compound  case  functional  remark  result
the aqueous equilibrium [Ge(OH)5]⁻ + C6H6O2 ⇌ [Ge(C6H4O2)(OH)3]⁻ + 2 H2O  ligand, in any protonation state: catecholate  ωB97M-V/SMD//B3LYP-D4 with no outer waters  not checked against measurements, and ωB97M-V/SMD's mean absolute error on binding constants is 8.1 log units  log_10 K (25 °C) 8.5; standard reaction free energy ΔG° at 25 °C -48.5 kJ mol⁻¹
complexation equilibrium [NbOCl(OH)2(H2O)2] + H⁺ + Cl⁻ ⇌ [NbOCl2(OH)(H2O)2] + H2O in aqueous medium  -  PBE0-D3(BJ)/SMD//B3LYP-D4 with no outer waters and a literature proton hydration energy  not checked against measurements, and ωB97M-V/SMD's mean absolute error on binding constants is 8.1 log units  log_10 K (25 °C) 6.9